{"formula": "Li4H16As3PC4O12", "sg": "P1, no. 1", "xc": "r²SCAN+rVV10", "energy of mixing from LiH4PCO3 and LiH4AsCO3 in the P21/c structure [meV/atom]": 0.468}
{"formula": "PdNi2Au3Sn6", "sg": "P-3m1, no. 164", "case": "(10-10)-oriented surface, film thickness 3.6 Å", "xc": "DFT (r2SCAN)", "density of states within about 0.2 eV of the Fermi level [states/eV per atom]": 0.587}